First-principles data

Crystal & System & Functional & Remark & Result \\
\hline
gas-phase dissociative ionization e⁻ + GeMeI → GeMe⁺ + I + 2 e⁻ & - & r2SCAN-D4//ωB97X-D3(BJ) & not checked against measurements & minimum energy thermochemically required for the reaction at 0 K 10.06 eV \\
Mo(110)-(2×1) with 0.5 ML of O in threefold hollow sites & surface Mo atom (bonded to 2 O, H and 10 Mo; 1.1 Å below the adsorbate-free surface's top heavy atom) beside reacted HBr (split into Br (on Mo) and H (on Mo)), areal coverage of 0.89 per square nanometer & r2SCAN+rVV10 & other products may be lower & minimum Mo–O bond length 2.03 Å; maximum bond distance r$_{max}$(Mo–O) 2.06 Å; internuclear distance of the molybdenum-hydrogen bond 2.03 Å; Mo-Mo bond length (min) 2.66 Å; d$_{max}$(Mo–Mo) 3.17 Å \\